Calculated properties

Compound  Space group  System  Functional  Remark  Work function Φ [eV]
ZrCo₂P₂ (112̄0) surface  P3̄m1, no. 164  t_film = 7.3 Å  LDA  -  4.66
CoAu2AgIn  P3m1  (11-20) surface, 4.3 Å film  HSE06  doubtful: the cells may differ in a second way, such as a distortion that only some of them made, so their differences needn't come from the stated change  4.13
Rh₂CoSe₆  -  thin (100)-oriented layer, ~9 Å thick, indexed on the ordered crystal's axes  LDA  -  5.17
MoNi₃ (101̄0) surface  P6₃/mmc, no. 194  t_film = 13.0 Å  r²SCAN  -  4.63
MnCoPt₂Ni₂ (001) surface  P2/m, no. 10  t_film = 19.0 Å  PBEsol  -  5.12
Ru₂RhAl₃ (101̄0) surface  P3̄m1, no. 164  t_film = 10.9 Å  HSE12s  -  4.47
Ti₃Ir₂Pt  -  thin (101)-oriented layer, approximately 11 Å in thickness, {301}-oriented in the parent tetragonal frame, nickel in place of the outermost iridium  PBEsol  -  4.38
potassium silver trifluoride (100) surface  Pnma, no. 62  t_film = 12.3 Å  AM05  -  6.17
Hf₂RuAu₆ (001) surface  C2/m, no. 12  t_film = 12.4 Å  HSE06  -  4.50
Pd₄Au₄Ag  -  thin (100)-oriented layer, about 8 Å thick, orientation given in the ordered crystal's axes, with copper in place of the outermost gold  PBEsol  -  4.86
Zr₃NbN₃ (001) surface  Cmcm, no. 63  t_film = 4.6 Å  r²SCAN+SOC  -  2.95
Ti₂VMo₂ (0001) surface  R3̄m, no. 166  t_film = 18.0 Å  r²SCAN+SOC  -  3.54